[PET-OMAD-S (machine-learned potential)] Sc3RuPd2 [P4/mmm, tetragonal]: lowest zone-center optical phonon frequency (negative if imaginary) = 82.88 cm-1
[SOGGA] Cs2ThI6 [P-3m1], (10-10) surface, 21.7 Å film (remark: doubtful: it includes the strain energy of another functional's geometry): specific surface energy = 0.06 J m-2
[r2SCAN] Cu2NiZnTe4 [I-42m, tetragonal], Te-site Bi (Bi_Te), 1-in-16 replacement: near-Fermi-level density of states (DOS, window half-width ≈ 0.4 eV) = 0.668 states/eV per atom
[TM] CaY3Ag4 [P4/mmm, tetragonal], neutral interstitial Y (Y_i), 32-site supercell: near-Fermi-level density of states (DOS, window half-width ≈ 0.4 eV) = 0.748 states/eV per atom
[r2SCAN] GdInO3 [P63cm]: largest on-site spin moment = 6.930 μ_B
[HSE06] Cu2HgGeSSe3 [Cm], (010) surface, 16.1 Å film: calculated minimum direct band gap = 1.153 eV
[HSE06] alpha-quartz germanium dioxide [P3_121, trigonal], Ge-site Cd (Cd_Ge), Cd doping level: 11.1%: calculated largest Eg near the Fermi energy = 2.414 eV, calculated energy separation between the highest filled and lowest empty states = 1.142 eV, net spin magnetization integrated over the cell = 2 μ_B, largest on-site spin moment = 0.727 μ_B; vs measured: undoped GeO2 (hexagonal, quartz type, P3121): band gap 6.6 eV
[PBEsol] GdNiO3 [Pnma], N substituting for O (4-fold site), 1 in 24 (remark: doubtful): net spin magnetization integrated over the cell = 60.3 μ_B
[HSE06] wolframite indium tantalate, In-site Nb (Nb_In), 1-in-4 replacement: a-axis lattice constant = 4.832 angstrom, unit-cell parameter b = 5.780 angstrom, lattice parameter c = 5.181 angstrom, average nearest-neighbor distance at the 6-coordinate dopant site = 2.140 angstrom, atomic volume change ΔΩ/Ω0 = -0.309 %
[r2SCAN+rVV10] Sc2BiSbTe6 [P1, triclinic], Sc-site Ti (Ti_Sc) (site 2 of 2), 1-in-6 replacement: net spin magnetization integrated over the cell = 1 μ_B, largest on-site spin moment = 0.936 μ_B
[r2SCAN] CsAcSSe [R3m, rhombohedral], (11-20)-oriented surface, 4.5-Å-thick slab: VBM depth below vacuum = 4.73 eV
[HSE06] Al2Si2O7, (010)-oriented slab, ~12 Å thick, indexed on the ordered crystal's axes, outermost Al replaced by Ga: calculated Eg = 5.80 eV
[r2SCAN] α′-Ag3In [Pm-3m]: near-Fermi-level density of states (DOS, window half-width ≈ 0.2 eV) = 0.285 states/eV per atom, average vF = 13.07 10⁵ m/s
[r2SCAN] Cs4RhO4 [I4/m], (100) surface, 8.6 Å film (remark: not the ground state): magnetization M = 0.33 Bohr magnetons per atom
[HSE06] SrHfP2O8 [C2/m, monoclinic], P-site As (As_P), 1-in-6 replacement: calculated largest Eg near the Fermi energy = 6.552 eV, calculated energy separation between the highest filled and lowest empty states = 6.552 eV
[LDA] SnGeTe2 [Pm, monoclinic], Ge-site Pb (Pb_Ge) (site 2 of 2), 1-in-8 replacement (remark: doubtful: it includes the strain energy of another functional's geometry): energy of substitution = -0.53 eV